Simulation summary

Compound	Symmetry	System	Theory	N(E) within ~0.4 eV of E_F [states/eV per atom]
Hf2ZrRu9C3	P-3m1	-	optB86b-vdW	0.337
Sc2Rh5GaB2	P4/mbm, no. 127	Al-for-B substitution (AlB), 1 of 8 replaced	HSE06	0.202
ordered Sn0.125Ge0.875	R3, no. 146	-	LDA	0.230
Nb2WCrC2	P4mm, no. 99	neutral antisite Nb on the W sublattice (NbW), 24-atom supercell	HSE06	0.381